- trigonal As2Ge6Sn (P-3m1): r2SCAN+rVV10 E_f 0.11 eV atom⁻¹
- trigonal potassium yttrium silver oxide KY2AgO4 (P-3m1): DFT (r2SCAN) E_f -2.75 eV atom⁻¹
- ScZr2V3N3 (P4/mmm): DFT (r2SCAN) E_f -1.39 eV atom⁻¹
- triclinic Mg8MoSb15Sn7Te (P1): r2SCANh E_f -0.17 eV atom⁻¹
- monoclinic K2Mg6NaO12RbSn2 (C2/m): r2SCAN+rVV10 E_f -2.41 eV atom⁻¹
- monoclinic As36Ga18In16MnSi (Pm): r2SCAN+rVV10 E_f -0.36 eV atom⁻¹
- Zr3Ta2BeGa3 (P63/mcm): DFT (PBEsol) E_f -0.43 eV atom⁻¹
- orthorhombic AlCs4In3P8Si2 (P2_12_12): r2SCAN+rVV10 E_f -0.55 eV atom⁻¹
- trigonal magnesium vanadium oxide Mg15V2O18 (P-31m): hybrid DFT (HSE06) E_f -2.78 eV atom⁻¹
- triclinic Ni-Pt compound Ni2Pt3 (P-1): DFT (r2SCAN) E_f -0.09 eV atom⁻¹
- tetragonal copper nickel silicide Cu2NiSi (I-4m2): DFT (r2SCAN) E_f -0.18 eV atom⁻¹
- trigonal zirconium cobalt zinc arsenide Zr7Co4ZnAs8 (P3m1): DFT (r2SCAN) E_f -0.89 eV atom⁻¹
- tetragonal potassium sodium niobium sulfide KNa2NbS4 (P-42_1c): r2SCAN+rVV10 E_f -1.38 eV atom⁻¹
- monoclinic BO4Pa (C2/m): r2SCAN+rVV10 E_f -3.17 eV atom⁻¹
- rhombohedral MoNb2O14S2 (R-3): r2SCAN+rVV10 E_f -2.07 eV atom⁻¹
- KY3O4F2 (P-3m1): r2SCAN+rVV10 E_f -3.72 eV atom⁻¹
- tetragonal bismuth manganese oxide Bi2MnO4 (P4_2/mbc): r2SCAN+rVV10 E_f -1.49 eV atom⁻¹
- Mg3Zn8GaTe12 (P1): HSEsol E_f -0.63 eV atom⁻¹
- Y5NbWO12 (C2): DFT (r2SCAN) E_f -3.49 eV atom⁻¹
- B2TeF6 (P3121): r2SCAN+rVV10 E_f -2.63 eV atom⁻¹
- hexagonal lithium tantalum selenide LiTa4Se8 (P6_3/mmc): r2SCAN+rVV10 E_f -1.03 eV atom⁻¹
- cubic vanadium tungsten carbide V3WC3 (I-43m): DFT (r2SCAN) E_f -0.51 eV atom⁻¹
- tetragonal sodium tin nitride NaSnN (P4/nmm): DFT (r2SCAN) E_f 0.30 eV atom⁻¹
- rhombohedral N10Si2Ta2Ti5 (R-3m), no spin: DFT (r2SCAN) E_f -1.60 eV atom⁻¹